Formula; Symmetry; Theory; Minimum optical phonon frequency ω_min at the Γ point (imaginary modes negative) [cm-1]
ErScC4; #47; PET-OMat-S (machine-learned potential); -186.3